Computed values

[r2SCAN] orthorhombic Eu2O2(CO3) (space group Cmcm, orthorhombic): energy separation between the spin-up and spin-down valence band maxima = 0.78 eV, spin splitting between the conduction band edges = 3.92 eV
[r2SCAN] Ca8Au2Bi (space group C2/m): intraband plasma frequency = 2.26 eV, RMS Fermi velocity = 3.45 ×10⁵ m/s, electrical resistivity times electron MFP = 35.2 ×10⁻¹⁶ Ω m², ħω_p,min = 1.99 eV, plasma frequency along the direction where it is highest = 2.44 eV, ρλ product along the best axis = 30.2 ×10⁻¹⁶ Ω m²
[r2SCAN+rVV10] monoclinic C7H10N6O8 (space group C2/c, monoclinic): valence-band separation Ev1 − Ev2 = 0.00 eV
[r2SCAN] rhombohedral calcium magnesium copper silicide CaMg2Cu2Si2 (space group R-3m, rhombohedral): number of electrons in occupied 3d states per Cu atom = 9.8, copper 3d band centre (filled states only, Fermi level at zero) = -3.59 eV, number of electrons in occupied 3p states per Si atom = 4.2, silicon 3p band centre (filled states only, Fermi level at zero) = -2.96 eV
[r2SCAN] orthorhombic lanthanum nickel phosphide La2Ni8P (space group Amm2, orthorhombic): shear modulus = 54.3 GPa, modulus of elasticity in tension = 144 GPa, Poisson's ratio (μ) = 0.33, density = 8.13 g/cm³, bulk modulus B = 141 GPa, universal anisotropy factor AU = 0.38
[r2SCAN] orthorhombic strontium scandium sulfide SrSc2S4 (space group Cmcm, orthorhombic): ⟨q_Bader⟩(Sr) = 1.54 e, ⟨q_Bader⟩(Sc) = 1.89 e, ⟨q_Bader⟩(S) = -1.33 e
[r2SCAN+rVV10] triclinic CsPaH2Cl8 (space group P-1, triclinic): electron density-of-states effective mass = 29 m_e, NC (300 K) = 4e+21 cm⁻³, energy difference between the first and second conduction bands = 0.26 eV, hole effective mass = 5.9 m_e, m*_DOS,h = 8.8 m_e, effective density of states for holes at T = 300 K = 6.6e+20 cm⁻³
[r2SCAN+U+rVV10] monoclinic iron tungsten chloride FeWCl5 (space group C2/c, monoclinic): incompressibility = 21 GPa